crystal & system & theory & remark & ⁶⁷Zn NQCC (C_Q) [MHz] \\
\hline
amorphous InGaZnO4 of low density (5.53 g/cm³) & Zn atom (bonded to 4 O; 2.78 Å from the defect) at an O vacancy (charge +2; the missing O was bonded to 1 In and 3 Zn; nearest metals Zn at 2.1 Å, In at 2.2 Å, Zn at 2.7 Å, Zn at 2.8 Å and Ga at 3.3 Å) & HSE06 on r2SCAN geometries & such values missed their lab check; a learned potential made the glass & 18.0 \\